Simulation summary

| Compound | Symmetry | Method | Remark | Volume per atom [Å³/atom] |
|---|---|---|---|---|
| Mg2V2IBr7 | Cm | rVV10 | not the ground state | 27.3 |
| AgRhS2 | P-3m1, trigonal | DFT (PBEsol) | - | 16.6 |